First-principles data

When MgNaRb$_2$F$_6$ (Fm$\bar{3}$m, no. 225) is calculated with mBEEF, the heat of formation is -2.9 eV per atom.

When ZrZnN$_2$ (I$\bar{4}$2d, no. 122) is calculated with HSE06, the calculated smallest direct gap is 3.529 eV.

When In2NP (P3m1) (at 0.5 GPa) is calculated with PBE0, the calculated smallest direct gap is 0.411 eV.

We ran PBEsol on RhRbCs$_2$F$_6$ (R$\bar{3}$, no. 148) (under +1.5% shear between [11$\bar{2}$0] and [0001]) and found that its mean NN distance is 2.272 angstrom, its shortest bond length from Rb to its first coordination sphere is 2.602 angstrom and its longest Rb bond length in the first coordination shell is 2.648 angstrom.

We ran PBEsol on K4OBrI (#107) and found that its min. optical phonon freq. at Γ (imag. as negative) is 41.56 cm⁻¹.

When Gd$_2$Si$_2$O$_7$ (C2/m, no. 12) is calculated with PBEsol, the shear modulus (VRH average) is 52.46 GPa, the isotropic Young's modulus in the Voigt–Reuss–Hill (VRH) scheme is 139.6 GPa, the highest spin moment of any atom is 6.860 μB, the Voigt-Reuss-Hill Poisson ratio ν$_{VRH}$ is 0.331, the longitudinal sound velocity v$_l$ (polycrystalline) is 6.161 km/s and the S-wave velocity of the polycrystalline material is 3.100 km/s.

We ran PBEsol on BaLaZn2Ge2 (P-3m1) (on the lattice of BaLaZn2Si2) and found that its electronic DOS in a window of about ±0.2 eV centered on the Fermi energy is 0.612 states/eV per atom, its orientationally averaged unscreened plasma frequency is 2.747 eV, its unscreened plasma energy in the basal plane is 3.163 eV, its bare c-axis plasma frequency ω$_p$,c is 1.623 eV, its direction-averaged resistivity scaling figure of merit (ρ$_{0λ}$) is 22.23 10⁻¹⁶ Ω m² and its product of resistivity and electron mean free path in the ab plane is 17.57 10⁻¹⁶ Ω m².

We ran PBEsol on BiCd$_2$YO$_6$ (R3, no. 146) (remark: doubtful) and found that its static ε$_r$ is 17.

When NaGaSe2 (I4/mcm) is calculated with TM, the calculated E$_{gap}$ is 1.8 eV.

We ran r²SCAN on In$_3$Zr (I4/mmm, no. 139) (biaxially strained by +2.4% in the (001) plane) and found that its electronic DOS in a window of about ±0.2 eV centered on the Fermi energy is 0.393 states/eV per atom, its Fermi velocity averaged over the Fermi surface is 5.997 10⁵ m/s, its E$_{strained}$ − E$_{unstrained}$ is 14.59 meV per atom and its average in-plane stress (tensile positive) is 4.000 GPa.

We ran MACE-MPA-0+D3(BJ) (machine-learned potential) on NaZnP (P-6m2) and found that its shear modulus (VRH average) is 27.91 GPa, its isotropic Young's modulus in the Voigt–Reuss–Hill (VRH) scheme is 71.46 GPa, its elastic constant C$_{11}$ is 142.4 GPa, its elastic constant C$_{12}$ is 68.05 GPa, its elastic constant C$_{13}$ is 15.70 GPa and its elastic constant C$_{33}$ is 64.61 GPa.

We ran r²SCAN on Cd$_2$MgS$_2$Te (P3m1, no. 156) (biaxially strained by +3% in the (0001) plane) and found that its min. optical phonon freq. at Γ (imag. as negative) is 34.72 cm⁻¹.

When zincblende BP (F$\bar{4}$3m, no. 216) is calculated with HSE06, the calculated E$_{gap}$ is 2.0 eV. Experiment gives it a band gap of 2.0 eV (adamantine, 300 K).

We ran HSE06 on AlTlZnS$_4$ (I$\bar{4}$, no. 82) and found that its calculated smallest direct gap is 2.391 eV.

We ran MACE-MPA-0 (machine-learned potential) on InSrClBr$_2$ (P2$_1$/m, no. 11) (biaxially strained by +1.2% in the (001) plane) and found that its cell volume per atom is 37 Å³ per atom.

We ran PBEsol on TiGaN2 (P4/mmm) and found that its electronic DOS in a window of about ±0.4 eV centered on the Fermi energy is 0.343 states/eV per atom, its shear modulus (VRH average) is 139.4 GPa, its isotropic Young's modulus in the Voigt–Reuss–Hill (VRH) scheme is 350.1 GPa, its highest Γ-point phonon frequency of the simulation cell is 580.2 cm⁻¹, its Voigt-Reuss-Hill Poisson ratio ν$_{VRH}$ is 0.256 and its longitudinal sound velocity v$_l$ (polycrystalline) is 8.206 km/s.